{"compound": "a-SiO2 slab with 4.1 surface OH per nm²", "system": "bis(ethylbenzene)molybdenum adsorbed, 1.45 nm² cell", "method": "transition-state theory on rev-vdW-DF2//r2SCAN+rVV10", "remark": "not checked against measurements; one patch of a glass that a learned potential made; the slab has a lower form", "Arrhenius activation energy of molecular desorption at 250 °C [eV]": 0.93, "150 °C rate constant for desorption as the intact molecule, as log10(k/s⁻¹)": 7.4, "250 °C rate constant for desorption as the intact molecule, as log10(k/s⁻¹)": 9.5, "350 °C rate constant for desorption as the intact molecule, as log10(k/s⁻¹)": 10.9, "450 °C rate constant for desorption as the intact molecule, as log10(k/s⁻¹)": 11.9}